* GeTe in #36: HSE06 calculated energy band gap 0.92 eV; vs lab value: GeTe (R3m): optical gap 0.8 eV (crystalline, approximate absorption edge, probably Burstein-shifted above the true gap)